Simulation summary

BEEF-vdW run on monoclinic MoW₃Rh₈ [Cm] (remark: doubtful: it includes the strain energy of another functional's geometry) finished: formation energy = -0.2 eV per atom
DFT (LDA) run on hexagonal Ni₅Si [P6̄2m] (remark: doubtful: it includes the strain energy of another functional's geometry) finished: formation energy = -0.3 eV per atom
SOGGA11 run on chalcopyrite zinc germanium arsenide [I4̄2d] finished: formation energy = -0.1 eV per atom; vs experiment: formation enthalpy -73.2 kJ/mol, or -0.19 eV/atom
DFT-HSE06 run on monoclinic In₂ZrSe₃ [P2₁/m] (remark: doubtful: it includes the strain energy of another functional's geometry) finished: formation energy = -0.9 eV per atom
MS-PBEl run on tetragonal Hf₂Al [I4/mcm] (remark: doubtful: it includes the strain energy of another functional's geometry) finished: formation energy = -0.2 eV per atom
PET-OMAD-S+D3(BJ) (machine-learned potential) run on triclinic YAsS₄ [P1̄], ultrathin sheet, layer number N = 1 finished: formation energy = -0.9 eV per atom
DFT-PBEsol run on orthorhombic ZrIrGa₂ [Cmcm] finished: formation energy = -0.7 eV per atom
DFT-HSE06 run on orthorhombic PbFe₂SnO₆ [Pmn2₁] (remark: not the ground state; doubtful: it includes the strain energy of another functional's geometry) finished: formation energy = -1.4 eV per atom
DFT-r2SCAN run on La3NTe3 [C2/m] finished: formation energy = -1.9 eV per atom
rVV10 run on AlB7N4P4 [Cm] finished: formation energy = -0.4 eV per atom
DFT-PBEsol run on Ba3Ga2 [C2/c] finished: formation energy = -0.3 eV per atom
DFT-PBEsol run on monoclinic Pt₂Pd₃Zn₂ [C2/m] finished: formation energy = -0.3 eV per atom
DFT-HSE06 run on monoclinic Hf₂ScRu₄In [P2/m] finished: formation energy = -0.8 eV per atom
WC run on Ga3AlSeTe5 [Cm] (remark: doubtful: it includes the strain energy of another functional's geometry) finished: formation energy = -0.3 eV per atom
DFT-PBEsol run on triclinic Ti₈FeCo₃In₄ [P1] finished: formation energy = -0.3 eV per atom
DFT-PBEsol run on cubic ScIrCoGa [F4̄3m] finished: formation energy = -0.6 eV per atom